BrLaS₄Sc₂ in P4/mmm | DFT (PBEsol) (remark: doubtful) | mean electronic dielectric constant ε_∞ 6.164 | isotropically averaged refractive index n(λ → ∞) 2.483
zinc-blende InP | PBEsol+D3(BJ) (remark: doubtful) | mean electronic dielectric constant ε_∞ 11.43 | isotropically averaged refractive index n(λ → ∞) 3.381; vs observed: electronic permittivity 9.52 (single crystal, optical value extrapolated to zero energy), refractive index 3.1 (298 K)